DFT results

LAK on r²SCAN geometries run on amorphous In-Ga mixed oxide with a molar In-to-Ga ratio of 2:1, O atom (bonded to 3 In; 3.28 Å from the defect) at an O vacancy (charge +2; the missing O was bonded to 4 In; nearest metals In at 2.3 Å, In at 2.3 Å, In at 2.5 Å, In at 2.7 Å and Ga at 3.8 Å) (remark: such values missed their lab check; a learned potential made the glass) finished: quadrupole coupling C_Q of ¹⁷O = 4.41 MHz